Simulation summary

1. SrCu2Sn2 (C2/m), -1% uniaxial strain along [001]: r²SCAN-L average DOS within approximately ±0.2 eV of the Fermi level 0.415 states/eV per atom